First-principles data

bare TiN(100), (ethylcyclopentadienyl)(pyrrolyl)ruthenium adsorbed on a full inhibitor layer of butanethiol (bound by BuSH → C4H9S* + ½ H2; 5.6 per nm²), 1.78 nm² cell | rev-vdW-DF2//r2SCAN+rVV10 (remark: not checked against measurements; its electronic state is in doubt; the reference layer relaxed to a lower form) | molecular adsorption energy (negative if bound) -0.39 eV
clean tungsten (110) surface, (cyclopentadienyl)tris(dimethylamido)zirconium adsorbed on a full inhibitor layer of (dimethylamino)trimethylsilane (bound by SiMe3(NMe2) → SiC5H14N* + ½ H2; 2.0 per nm²), 1.48 nm² periodic slab model | optB88-vdW//r2SCAN+rVV10 (remark: not checked against measurements) | molecular adsorption energy (negative if bound) -0.99 eV
O-MoF5*-bearing amorphous MoO3 surface (4.1 OH per nm², representing native MoOx) formed by O-H* + MoF6 → O-MoF5* + HF, H2 adsorbed, 1.46 nm² periodic slab model | rev-vdW-DF2//r2SCAN+rVV10 (remark: not checked against measurements; one patch of a glass that a learned potential made; the precursor's own reaction is doubtful) | molecular adsorption energy (negative if bound) -0.08 eV
amorphous Al2O3 with 7.2 OH per nm², carrying the product of O-H* + Ru(C6H6)(chd) → O-Ru(C6H6)(chd·H)*, H2 adsorbed, 1.11 nm² cell | rev-vdW-DF2//r2SCAN+rVV10 (remark: not checked against measurements; one patch of a glass that a learned potential made; the slab has a lower form) | molecular adsorption energy (negative if bound) -0.11 eV
adsorbate-free amorphous HfO2, (cyclopentadienyl)tris(dimethylamido)hafnium adsorbed, 1.19 nm² periodic slab model | ωB97M-V//r2SCAN+rVV10 (remark: not checked against measurements; crowded by its periodic images; one patch of a glass that a learned potential made) | molecular adsorption energy (negative if bound) -3.46 eV
clean ruthenium (0001) surface, bis(ethylcyclopentadienyl)ruthenium adsorbed on a full inhibitor layer of FC6H4NH2 (bound by FC6H4NH2 → C6H5NF* + ½ H2; 2.5 per nm²), less one molecule per cell,, 1.57 nm² periodic slab model | rev-vdW-DF2//r2SCAN+rVV10 (remark: not checked against measurements) | molecular adsorption energy (negative if bound) -0.87 eV
amorphous WO3 with 4.1 OH per nm² (a model of tungsten's native oxide), carrying the product of O-H* + Mo(NtBu)2(NMe2)2 → O-Mo(NtBu)2(NMe2)* + HNMe2, H2 adsorbed, 1.46 nm² periodic slab model | r2SCAN+rVV10 (remark: not checked against measurements; one patch of a glass that a learned potential made; the precursor's own reaction is doubtful) | molecular adsorption energy (negative if bound) -0.11 eV
clean copper (111) surface, tricarbonyl(trimethylenemethane)ruthenium adsorbed on a full inhibitor layer of 1,2,4-triazole (bound by triazole → C2H2N3* + ½ H2; 5.4 per nm²), less one molecule per cell,, 1.48 nm² periodic slab model | rev-vdW-DF2//r2SCAN+rVV10 (remark: not checked against measurements; the inhibitors move aside, over an unknown barrier) | molecular adsorption energy (negative if bound) -0.43 eV
clean cobalt (0001) surface, bis(cyclopentadienyl)cobalt adsorbed on a full inhibitor layer of acetic acid (bound by AcOH → C2H3O2* + ½ H2; 6.8 per nm²), less one molecule per cell,, 1.47 nm² periodic slab model | r2SCAN+rVV10 (remark: not checked against measurements; its electronic state is in doubt; the inhibitors move aside, over an unknown barrier) | molecular adsorption energy (negative if bound) -0.52 eV
a-SiO2 slab with 4.1 surface OH per nm², bis(cyclopentadienyl)nickel adsorbed, 1.45 nm² periodic slab model | optB88-vdW//r2SCAN+rVV10 (remark: not checked against measurements; one patch of a glass that a learned potential made; the slab has a lower form) | molecular adsorption energy (negative if bound) -1.04 eV
hydroxylated hexagonal La2O3(0001), with 10.0 OH per nm², bis(ethylcyclopentadienyl)ruthenium adsorbed on a full inhibitor layer of aniline (bound by aniline + OH* → C6H6N* + H2O; 3.3 per nm²), 1.20 nm² cell | optB88-vdW//r2SCAN+rVV10 (remark: not checked against measurements; the slab has a lower form; the surface has many forms, and lower ones may exist) | molecular adsorption energy (negative if bound) -0.99 eV
amorphous Ta2O5 with 4.7 OH per nm², carrying the product of Ru(PhEt)(Et-chd) → RuC8H12* + C8H10* (and then C8H10 leaves to the gas), H2 adsorbed, 1.27 nm² cell | HSE06-D3(BJ)//r2SCAN+rVV10 (remark: not checked against measurements; includes a rearrangement of the surface; one patch of a glass that a learned potential made; the precursor's own reaction is doubtful; the slab has a lower form) | molecular adsorption energy (negative if bound) -0.34 eV
wurtzite CoO(0001) with 5.7 bridging OH per nm² (a model of cobalt's native oxide), H2 adsorbed on a full inhibitor layer of ethanol (bound by EtOH + OH* → C2H5O* + H2O; 5.7 per nm²), 1.40 nm² cell | HSE06-D3(BJ)//r2SCAN+rVV10 (remark: r2SCAN+rVV10 missed its lab check on layers' densities and losses; includes a rearrangement of the surface; the reference surface relaxed to a lower form) | molecular adsorption energy (negative if bound) -0.10 eV
Si(100)-(2×1), with one H on each dimer atom, carrying the product of Si-H* + MoO2Cl2 → Si-MoO2Cl* + HCl (with one of its O inserted into a bond of the surface), H2 adsorbed, 1.18 nm² periodic slab model | optB88-vdW//r2SCAN+rVV10 (remark: not checked against measurements; a structure isn't fully relaxed; the precursor's own reaction is doubtful) | molecular adsorption energy (negative if bound) -0.16 eV
clean rhodium (111) surface, MoCl5 adsorbed on a full inhibitor layer of butanethiol (bound by BuSH → C4H9S* + ½ H2; 7.0 per nm²), 0.99 nm² periodic slab model | r2SCAN+rVV10 (remark: not checked against measurements; r2SCAN+rVV10's magnetism here may be an artefact; the adsorbed precursor is ionized, so this holds only at about one per cell) | molecular adsorption energy (negative if bound) -1.13 eV
clean molybdenum (110) surface, H2 adsorbed on a full inhibitor layer of methanesulfonic acid (bound by MeSO3H → CH3SO3* + ½ H2; 5.9 per nm²), 1.54 nm² periodic slab model | RPBE//r2SCAN+rVV10 (remark: r2SCAN+rVV10 missed its lab check on layers' densities and losses) | molecular adsorption energy (negative if bound) 0.18 eV
GaN(0001) with 75% of the surface Ga atoms bearing OH and 25% bearing H2O, bis(ethylcyclopentadienyl)ruthenium adsorbed, 1.05 nm² periodic slab model | rev-vdW-DF2//r2SCAN+rVV10 (remark: not checked against measurements; the polar slab has an unscreened field; the slab has a lower form) | molecular adsorption energy (negative if bound) -0.68 eV
a-TiO2 slab with 4.1 surface OH per nm², TiCl4 adsorbed on a full inhibitor layer of (dimethylamino)trimethylsilane (bound by SiMe3(NMe2) + H* → SiC3H9* + C2H7N; 3.4 per nm²), 1.46 nm² periodic slab model | HSE06-D3(BJ)//r2SCAN+rVV10 (remark: not checked against measurements; one patch of a glass that a learned potential made) | molecular adsorption energy (negative if bound) -1.31 eV
β-Si3N4(0001) with 6.0 OH and 6.0 NH per nm², carrying the product of Mo(cht)(CO)3 → Mo(cht)(CO)2* + CO, H2 adsorbed, 1.50 nm² cell | rev-vdW-DF2//r2SCAN+rVV10 (remark: not checked against measurements; the precursor's own reaction is doubtful; the slab has a lower form) | molecular adsorption energy (negative if bound) -0.08 eV